Simulation summary

| Formula | Space group | Case | Theory | Peak n-type ZT at 300 K with the calculated lattice thermal conductivity |
|---|---|---|---|---|
| rhombohedral TlInSe2 | R3m, rhombohedral | temperature: 300 | derived from AMSET without the carriers' screening of phonons (r2SCAN's bands fitted to HSE06's, with spin-orbit coupling), and from the phonons' Boltzmann equation (r2SCAN+rVV10) | 0.27 |
| trigonal Te3S | P3121, trigonal | temperature: 300 | derived from AMSET without the carriers' screening of phonons (r2SCAN's bands fitted to HSE06's, with spin-orbit coupling), and from the phonons' Boltzmann equation (r2SCAN+rVV10) | 0.35 |